DFT results

A Mo interstitial defect in corundum (Al₂O₃) (ground-state configuration in each charge state) was studied in HSE (remark: not checked against measurements), where its transition level ε(+2/+1) measured from the VBM equals 5.08 eV, its pressure coefficient of the (+2/+1) transition level relative to the valence band maximum equals -9 meV/GPa and its ∂(E_CBM − ε(+2/+1))/∂P equals 60 meV/GPa. an isolated neutral K–Br atom pair (vs. Ecm, classical scattering on the repulsive part of V(r), lowest state found) was studied in scalar-relativistic CCSD(T) (remark: not checked against measurements), where its diffusion cross-section Q⁽¹⁾ at E = 100 eV equals 4.26 Å², its diffusion cross-section Q⁽¹⁾ at E = 300 eV equals 2.45 Å² and its diffusion cross-section Q⁽¹⁾ at E = 1000 eV equals 1.17 Å².